Calculations on Mg3Se2Te2Zn (Amm2) with HISS (remark: doubtful) yield a hole conductivity effective mass (directional harmonic mean) of 0.435 mₑ.